## Ca2Ga2In in Immm
GGA-PBEsol results
room-temperature resistivity: 30.0 uOhm cm

## CuV2 in Fmmm
GGA-PBEsol results
room-temperature resistivity: 18.5 uOhm cm